| formula | space group | system | method | average volume per atom [Å³ per atom] |
|---|---|---|---|---|
| LuScSi | I4/mmm | - | BEEF-vdW | 21.7 |
| Ru2NiCuAl2 | P4mm | at 10 GPa | WC | 12.1 |